DFT results

Pca2₁ Hf₀.₅Zr₀.₅O₂ with 6.25% La on cation sites, compensated by vacancies on 1.56% of O sites, epitaxial constraint: polar phase (111), biaxial strain -2%, orientation of lowest energy for this phase, 1 SQS, Hf₁₅Zr₁₅La₂O₆₃ by r2SCAN+rVV10 → effective coordination number of La 6.6, mean bond distance of La to its bonded neighbours 2.385 Å, effective coordination number of Hf 6.7, mean bond distance of Hf to its bonded neighbours 2.119 Å, effective coordination number of Zr 6.5, mean bond distance of Zr to its bonded neighbours 2.126 Å